DFT results

Formula; Space group; Theory; Remark; Mean Fermi velocity ⟨vF⟩ [10⁵ m/s]
Zn2PtAg; P4/mmm; r²SCAN; doubtful; 11.02